Formula, Method, Remark, n-type SBH [eV], p-type SBH [eV]
WGe2 on top of AlAs(110), r2SCAN with HSE06 band edges, this method failed a lab check: a barrier's change between two contacts on one III–V crystal; this method failed a lab check: a barrier's change between two nitrides or other such compounds on Si or Ge, 0.962, 1.03
cubic YIr2(111)/monoclinic ZnSiO3(100) interface, r2SCAN+rVV10 with HSE06 band edges, this method failed a lab check: a barrier's change between two metals on one substrate, 0.973, 4.58